First-principles data

With transition-state theory on rev-vdW-DF2//r2SCAN+rVV10, we obtain for 2,2,6,6-tetramethyl-3,5-heptanedione (enol) adsorbed on bare W(110) (1.48 nm² cell, gas at 10 Pa) (remark: this method missed its lab check on desorption) a log10 of the equilibrium fractional coverage of the molecular (non-dissociated) precursor state at 250 °C, ignoring its reactions of 0.0.